Computed values

When Fe₄ZnN (C2/c) is calculated with DFT (r2SCAN), the density of states at the Fermi energy is 0.55 per eV per atom.
When K₂CaP₂O₆ (C2/m) is calculated with DFT (r2SCAN), the Vzz at the K nucleus is 1.08 ×10²¹ V/m², the quadrupole asymmetry parameter for potassium is 0.11, the magnitude of the K quadrupole coupling constant is 1.57 MHz, the highest K NQR frequency is 0.787 MHz, the Vzz at the Ca nucleus is 0.60 ×10²¹ V/m² and the quadrupole asymmetry parameter for calcium is 0.82.